DFT-r2SCAN predicts that an O atom (bonded to 2 Ga and 2 Zn; to 2 Ga and 1 Zn without the defect; 2.42 Å from the defect) at an O vacancy with one H 2.8 Å away (charge -1; as H on metal; the missing O was bonded to 3 Ga; the metals nearest to the vacant site are Ga at 1.5 Å, Ga at 1.6 Å, Ga at 2.3 Å, Ga at 2.9 Å and Ga at 3.1 Å) in amorphous Ga-Zn-O with Ga:Zn = 5:1 (remark: not checked against measurements; a learned potential made the glass; metals trap two of the electrons; without the cell's charged background, about 0.2 eV higher per unit of positive charge; with the core hole its sign may differ) has an initial-state O 1s binding-energy shift (relative to its element's mean in the defect-free film) of -0.43 eV and an initial-state O 1s binding-energy shift (relative to the same atom without the defect) of -0.15 eV. DFT-r2SCAN gives an O atom (bonded to 1 Ga and 3 Zn; 2.62 Å from the defect) at an O vacancy holding one H (charge +1; as H on metal; the missing O was bonded to 1 Ga and 3 Zn; nearest metals Zn at 1.7 Å, Zn at 2.3 Å, Zn at 2.5 Å, Zn at 2.6 Å and Ga at 3.3 Å) in amorphous Ga-Zn-O with Ga:Zn = 1:2 (remark: not checked against measurements; a learned potential made the glass; includes a lasting rearrangement of the glass; without the cell's charged background, about 0.2 eV higher per unit of positive charge; with the core hole its sign may differ) an initial-state O 1s binding-energy shift (relative to its element's mean in the defect-free film) of -0.02 eV and an initial-state O 1s binding-energy shift (relative to the same atom without the defect) of 0.28 eV. DFT-r2SCAN predicts that an O atom (bonded to 2 Ga and 1 Zn; to 3 Ga and 1 Zn without the defect; 3.03 Å from the defect) at an O vacancy holding one H (charge +1; as H on metal; the missing O was bonded to 2 Ga and 1 Zn; nearest metals Ga at 1.6 Å, Zn at 2.6 Å, Ga at 2.7 Å, Ga at 2.9 Å and Ga at 3.1 Å) in amorphous In-Ga-Zn oxide (In:Ga:Zn = 1:2:1) (remark: not checked against measurements; a learned potential made the glass; without the cell's charged background, about 0.2 eV higher per unit of positive charge; with the core hole its sign may differ) has an initial-state O 1s binding-energy shift (relative to its element's mean in the defect-free film) of 0.29 eV and an initial-state O 1s binding-energy shift (relative to the same atom without the defect) of -0.29 eV. DFT-r2SCAN predicts that an O atom (bonded to 4 In; 2.99 Å from the defect) at an O vacancy holding one H (charge -1; as H on metal; the missing O was bonded to 4 In; nearest metals In at 1.9 Å, In at 2.0 Å, In at 2.3 Å, In at 2.9 Å and Zn at 3.7 Å) in amorphous In-Zn-O with In:Zn = 5:1 (remark: not checked against measurements; a learned potential made the glass; it may ionize in a larger cell; metals trap two of the electrons, and in HSE06 such forms are almost never as stable as charge +1; without the cell's charged background, about 0.2 eV higher per unit of positive charge; with the core hole its sign may differ) has an initial-state O 1s binding-energy shift (relative to its element's mean in the defect-free film) of 0.20 eV and an initial-state O 1s binding-energy shift (relative to the same atom without the defect) of -0.19 eV. DFT-r2SCAN predicts that an O atom (bonded to 1 Ga and 3 Zn; 3.96 Å from the defect) at interstitial H (charge -1; as a hydroxyl; nearest metals Zn at 2.5 Å, Zn at 2.5 Å, Zn at 3.3 Å, Zn at 3.4 Å and Zn at 3.6 Å) in amorphous Ga-Zn-O with Ga:Zn = 1:5 (remark: not checked against measurements; a learned potential made the glass; it may ionize in a larger cell; metals trap two of the electrons, and in HSE06 such forms are almost never as stable as charge +1; without the cell's charged background, about 0.2 eV higher per unit of positive charge; with the core hole its sign may differ) has an initial-state O 1s binding-energy shift (relative to its element's mean in the defect-free film) of 0.24 eV and an initial-state O 1s binding-energy shift (relative to the same atom without the defect) of 0.01 eV. DFT-r2SCAN predicts that an O atom (bonded to 3 In and 1 Zn; 3.66 Å from the defect) at interstitial H (charge +1; as a hydroxyl; nearest metals In at 2.6 Å, In at 2.7 Å, In at 2.7 Å, Zn at 2.8 Å and In at 2.9 Å) in amorphous In-Zn-O with In:Zn = 2:1 (remark: not checked against measurements; a learned potential made the glass; includes a lasting rearrangement of the glass; without the cell's charged background, about 0.2 eV higher per unit of positive charge; with the core hole its sign may differ) has an initial-state O 1s binding-energy shift (relative to its element's mean in the defect-free film) of 0.69 eV and an initial-state O 1s binding-energy shift (relative to the same atom without the defect) of 0.08 eV. DFT-r2SCAN gives an O atom (bonded to 3 In; 2.96 Å from the defect) at two interstitial H from a split H2 (charge 0; as one H on metal and a hydroxyl; the metals nearest to either H are In at 1.9 Å, In at 2.0 Å, In at 2.5 Å, In at 2.6 Å and In at 2.7 Å) in amorphous In-Ga-Zn oxide (In:Ga:Zn = 10:1:1) (remark: not checked against measurements; a learned potential made the glass; with the core hole its sign may differ) an initial-state O 1s binding-energy shift (relative to its element's mean in the defect-free film) of -0.35 eV and an initial-state O 1s binding-energy shift (relative to the same atom without the defect) of 0.10 eV. DFT-r2SCAN predicts that an O atom (bonded to 3 Zn; to 1 In and 3 Zn without the defect; 3.39 Å from the defect) at an O vacancy with two H 4.3 Å away (charge 0; as two H on metals; the missing O was bonded to 4 In; the metals nearest to the vacant site are In at 2.2 Å, In at 2.7 Å, In at 2.7 Å, In at 2.9 Å and Zn at 3.0 Å) in amorphous In-Zn-O with In:Zn = 1:2 (remark: not checked against measurements; a learned potential made the glass; includes a lasting rearrangement of the glass; with the core hole its sign may differ) has an initial-state O 1s binding-energy shift (relative to its element's mean in the defect-free film) of -0.79 eV and an initial-state O 1s binding-energy shift (relative to the same atom without the defect) of -0.71 eV. DFT-r2SCAN gives an O atom (bonded to 3 Ga; 1.96 Å from the defect) at interstitial H (charge +1; as a hydroxyl; nearest metals Ga at 2.4 Å, Ga at 2.5 Å, Ga at 2.6 Å, Ga at 2.8 Å and Ga at 3.1 Å) in amorphous In-Ga-O with In:Ga = 1:5 (remark: not checked against measurements; a learned potential made the glass; includes a lasting rearrangement of the glass; without the cell's charged background, about 0.2 eV higher per unit of positive charge; with the core hole its sign may differ) an initial-state O 1s binding-energy shift (relative to its element's mean in the defect-free film) of 0.52 eV and an initial-state O 1s binding-energy shift (relative to the same atom without the defect) of 0.11 eV. DFT-r2SCAN predicts that an O atom (bonded to 2 Ga and 1 Zn; 2.75 Å from the defect) at an O vacancy holding one H (charge -1; as H on metal; the missing O was bonded to 1 Ga and 3 Zn; nearest metals Zn at 1.5 Å, Ga at 1.7 Å, Zn at 2.0 Å, Zn at 2.3 Å and Ga at 3.4 Å) in amorphous In-Ga-Zn-O (In:Ga:Zn = 1:3:6) (remark: not checked against measurements; a learned potential made the glass; metals trap two of the electrons, and in HSE06 such forms are almost never as stable as charge +1; without the cell's charged background, about 0.2 eV higher per unit of positive charge; with the core hole its sign may differ) has an initial-state O 1s binding-energy shift (relative to its element's mean in the defect-free film) of 0.17 eV and an initial-state O 1s binding-energy shift (relative to the same atom without the defect) of -0.12 eV. DFT-r2SCAN gives an O atom (bonded to 3 In and 1 Zn; to 4 In without the defect; 3.22 Å from the defect) at an O vacancy (charge +2; the missing O was bonded to 1 In and 2 Zn; nearest metals Zn at 2.0 Å, In at 2.2 Å, Zn at 2.4 Å, Ga at 2.7 Å and Ga at 2.7 Å) in InGaZnO4 (amorphous) (remark: not checked against measurements; a learned potential made the glass; without the cell's charged background, about 0.2 eV higher per unit of positive charge; with the core hole its sign may differ) an initial-state O 1s binding-energy shift (relative to its element's mean in the defect-free film) of 0.25 eV and an initial-state O 1s binding-energy shift (relative to the same atom without the defect) of 0.25 eV. DFT-r2SCAN gives an O atom (bonded to 2 Ga; to 3 Ga without the defect; 2.77 Å from the defect) at an O vacancy with one H 3.4 Å away (charge +1; as H on metal; the missing O was bonded to 1 In and 3 Ga; the metals nearest to the vacant site are Ga at 1.8 Å, Ga at 2.0 Å, Ga at 2.2 Å, In at 2.7 Å and Ga at 3.3 Å) in amorphous In-Ga oxide (In:Ga = 1:2) (remark: not checked against measurements; a learned potential made the glass; without the cell's charged background, about 0.2 eV higher per unit of positive charge; with the core hole its sign may differ) an initial-state O 1s binding-energy shift (relative to its element's mean in the defect-free film) of -0.47 eV and an initial-state O 1s binding-energy shift (relative to the same atom without the defect) of -0.35 eV. DFT-r2SCAN gives an O atom (bonded to 1 In and 2 Ga; 3.73 Å from the defect) at interstitial H (charge +1; as a hydroxyl; nearest metals In at 2.3 Å, In at 2.6 Å, In at 2.7 Å, In at 2.7 Å and Ga at 3.0 Å) in amorphous In-Ga-O with In:Ga = 2:1 (remark: not checked against measurements; a learned potential made the glass; without the cell's charged background, about 0.2 eV higher per unit of positive charge; with the core hole its sign may differ) an initial-state O 1s binding-energy shift (relative to its element's mean in the defect-free film) of -0.03 eV and an initial-state O 1s binding-energy shift (relative to the same atom without the defect) of 0.07 eV. DFT-r2SCAN predicts that an O atom (bonded to 3 In; 3.34 Å from the defect) at an O vacancy (charge 0; the missing O was bonded to 4 In; nearest metals In at 2.0 Å, In at 2.2 Å, In at 2.5 Å, In at 2.5 Å and In at 3.4 Å) in In2O3 (amorphous) (remark: not checked against measurements; a learned potential made the glass; it may ionize in a larger cell; with the core hole its sign may differ) has an initial-state O 1s binding-energy shift (relative to its element's mean in the defect-free film) of -0.19 eV and an initial-state O 1s binding-energy shift (relative to the same atom without the defect) of 0.41 eV. DFT-r2SCAN predicts that an O atom (bonded to 1 Ga and 3 Zn; 3.35 Å from the defect) at an O vacancy (charge 0; the missing O was bonded to 2 Ga and 1 Zn; nearest metals Ga at 1.6 Å, Ga at 1.7 Å, Zn at 2.7 Å, Ga at 3.4 Å and Zn at 3.5 Å) in amorphous In-Ga-Zn-O (In:Ga:Zn = 2:3:1) (remark: not checked against measurements; a learned potential made the glass; with the core hole its sign may differ) has an initial-state O 1s binding-energy shift (relative to its element's mean in the defect-free film) of 0.74 eV and an initial-state O 1s binding-energy shift (relative to the same atom without the defect) of 0.14 eV. DFT-r2SCAN predicts that an O atom (bonded to 1 Ga and 2 Zn; 2.83 Å from the defect) at an O vacancy (charge 0; the missing O was bonded to 1 Ga and 3 Zn; nearest metals Zn at 1.6 Å, Zn at 1.6 Å, Zn at 1.9 Å, Ga at 2.2 Å and Ga at 3.2 Å) in amorphous Ga-Zn-O with Ga:Zn = 1:1 (remark: not checked against measurements; a learned potential made the glass; with the core hole its sign may differ) has an initial-state O 1s binding-energy shift (relative to its element's mean in the defect-free film) of 0.37 eV and an initial-state O 1s binding-energy shift (relative to the same atom without the defect) of 0.23 eV.